Rb4Au2BrCl (P2/m) was studied in r2SCAN+rVV10, where its out-of-plane (⊥ ab) electron effective mass m* equals 0.33 m_e, its effective electron mass in the a direction equals 0.51 m_e and its m_e* along b equals 0.52 m_e. EuMg(CO3)2 (R-3, no. 148) was studied in r2SCAN meta-GGA, where its m_e* in the ab plane equals 1.1 m_e and its m_e* along c equals 1.2 m_e. Mn3Fe(PO4)4 (Cm) was studied in r2SCAN+U, where its m_e* along b equals 1.0 m_e, its electron effective mass at 7° from the normal to the ab plane equals 13 m_e and its electron effective mass in a direction tilted 7 degrees from the a axis equals 43 m_e. C6H8Ag5N3O11S2 (C2/m, no. 12) was studied in r2SCAN+rVV10, where its m_e* along b equals 6.8 m_e, its conduction-band effective mass along the [101] axis equals 7.1 m_e and its effective electron mass at 25° to the c direction equals 12 m_e. Na4CP2O7·2H2O (P-4, no. 81) was studied in r2SCAN+rVV10, where its m_e* in the ab plane equals 42 m_e. Within r2SCAN+rVV10, CsTlSnCl4 (I4mm, no. 107) is found to have a m_e* in the ab plane of 0.27 m_e and a m_e* along c of 33 m_e. Within r2SCAN meta-GGA, K2Tl4O7 (P-31m, no. 162) is found to have a m_e* in the ab plane of 0.20 m_e and a m_e* along c of 0.26 m_e. Within r2SCAN+rVV10, SnSb4Se7 (P21/m) is found to have a m_e* along b of 0.14 m_e, a m_e* at 21° from [10−1] of 0.47 m_e and a m_e* at 7° from [101] of 1.2 m_e. BaAg(SeO3)2 (C2/c, no. 15) was studied in r2SCAN meta-GGA, where its m_e* along b equals 2.0 m_e and its electron mass in a direction 22° away from the perpendicular to the b–c plane equals 30 m_e. Within r2SCAN+U+rVV10, CsTlVCl6 (C2, no. 5) is found to have an effective electron mass in the a direction of 4.0 m_e, a m_e* along b of 11 m_e and an out-of-plane (⊥ ab) electron effective mass m* of 31 m_e. Within r2SCAN+rVV10, C10H14N8O4S2 (P21/c, no. 14) is found to have an electron effective mass at 5° from the normal to the ab plane of 2.8 m_e, an electron effective mass in a direction tilted 5 degrees from the a axis of 5.8 m_e and a m_e* along b of 7.5 m_e. Tl3Mg2NpSe6 (C2/m, no. 12) was studied in r2SCAN+rVV10, where its electron effective mass at 12° from the normal to the ab plane equals 1.2 m_e, its m_e* along b equals 2.0 m_e and its electron effective mass in a direction tilted 12 degrees from the a axis equals 10 m_e. Li4TbDy3Te8 (R-3m, no. 166) was studied in r2SCAN+rVV10, where its m_e* in the ab plane equals 0.36 m_e and its m_e* along c equals 0.49 m_e. Within r2SCAN+rVV10, C9H12N6OS (P-1) is found to have an electron effective mass in a direction tilted 15 degrees from the a axis of 1.3 m_e, an electron effective mass at 13° from the b axis of 4.6 m_e and an electron effective mass at 6° from the normal to the ab plane of 11 m_e. Sr3Co(CN)3 (P63/m) was studied in r2SCAN meta-GGA, where its m_e* in the ab plane equals 0.82 m_e and its m_e* along c equals 1.3 m_e. Within r2SCAN+U, NaV4O8 (Cm, no. 8) is found to have a m_e* along b of 3.9 m_e, an electron effective mass at 14° from the normal to the ab plane of 8.9 m_e and an electron effective mass in a direction tilted 14 degrees from the a axis of 24 m_e. molybdic anhydride (Cmcm, no. 63) was studied in r2SCAN+rVV10, where its effective electron mass in the a direction equals 0.17 m_e and its m_e* along c equals 0.21 m_e. Within r2SCAN+rVV10, C8H20I4N2O2Pb (C2/c) is found to have a m_e* along b of 0.28 m_e and an effective electron mass in the a direction of 0.29 m_e. NaTlAg2Te2 (P-3m1, no. 164) was studied in r2SCAN+rVV10, where its m_e* in the ab plane equals 0.076 m_e and its m_e* along c equals 0.70 m_e. Within r2SCAN meta-GGA, KZn(HSO4)(SO4)·2H2O (P1) is found to have a m_e* at 16° from [1−10] of 0.52 m_e, a m_e* at 12° from [11−1] of 0.54 m_e and an electron mass in a direction 31° away from the perpendicular to the b–c plane of 0.56 m_e. Sr2SnF8 (Cm) was studied in r2SCAN meta-GGA, where its effective electron mass at 4° to the c direction equals 0.65 m_e, its electron mass in a direction 4° away from the perpendicular to the b–c plane equals 0.85 m_e and its m_e* along b equals 1.2 m_e. Within r2SCAN+rVV10, Rb3AgSe2 (R-3c, no. 167) is found to have a m_e* in the ab plane of 0.49 m_e and a m_e* along c of 0.25 m_e. NaCuF5 (C2/c, no. 15) was studied in r2SCAN meta-GGA, where its m_e* along c equals 0.44 m_e, its m_e* along b equals 8.0 m_e and its m_e* (⊥ bc) equals 36 m_e. Within r2SCAN+rVV10, C10H11BrN4 (P-1, no. 2) is found to have an electron effective mass at 13° from the normal to the ab plane of 1.9 m_e, a m_e* at 11° from [110] of 9.2 m_e and an electron mass in a direction 22° away from the perpendicular to the b–c plane of 18 m_e.